DFT results

[DFT (PBE)] NiCu5Al2 (space group R-3m, #166): heat of formation = -0.2 eV/atom
[SevenNet-l3i5 (machine-learned potential)] CaMnF4 (space group I4/mcm, #140), biaxial ε_∥ = -1.2%, (001) plane: total energy per atom referenced to zero strain = 1.722 meV per atom, ⟨σ_∥⟩ (tension positive) = -1.766 GPa
[DFT (PBEsol)] LaYGa2O6 (space group Fm-3m, #225): heat of formation = -2.7 eV/atom
[PBE+D3(BJ)] PbSnP2 (space group R3m, #160), biaxial ε_∥ = +4.5%, (0001) plane: strain along the (0001) plane normal = -2.365 %
[CHGNet 0.3.0 (machine-learned potential)] Ta2CrV2N5 (space group P3m1, #156), -0.5% strain applied along the [0001] axis: total energy per atom referenced to zero strain = 0.272 meV per atom, σ (uniaxial, tension positive) = -1.890 GPa
[PET-MAD-S 1.6 (machine-learned potential)] Ba2SrTi3O9 (space group Pm, #6), biaxial ε_∥ = +0.8%, (001) plane: cell volume per atom = 13 Å^3/atom
[MACE-MPA-0+D3(BJ) (machine-learned potential)] KBiHf2O6 (space group Amm2): heat of formation = -2.9 eV/atom
[revPBE] GeScInSe4 (space group I-4m2, #119): cell volume per atom = 26 Å^3/atom
[DFT (PBE)] Sn4S5Se3 (space group R3m), +1.6% biaxial strain in the (0001) plane, other dimensions held (remark: doubtful): orientationally averaged effective hole mass (harmonic average) = 0.892 m₀
[DFT (PBE)] Hg5Se2Te3 (space group R3m), +2% biaxial strain in the (001) plane: unit cell dimension c = 55.43 Å, D_calc = 7.282 g/cm3, average distance from each atom to its closest neighbor = 2.794 Å, minimum distance from Te to its nearest neighbors = 2.865 Å, longest Te–neighbour distance in the first coordination sphere = 2.884 Å, strain along the (001) plane normal = -1.426 %
[DFT-LDA] SiSeI2 (space group C2/m, #12) (remark: doubtful: it includes the strain energy of another functional's geometry): heat of formation = -0.2 eV/atom
[DFT (PBE)] GaAl3PSbAs2 (space group Amm2, #38), biaxial ε_∥ = +2.4%, (001) plane: unit cell dimension a = 4.197 Å, lattice constant b = 8.409 Å, unit cell dimension c = 11.31 Å, D_calc = 3.770 g/cm3, average distance from each atom to its closest neighbor = 2.485 Å, minimum distance from Al to its nearest neighbors = 2.438 Å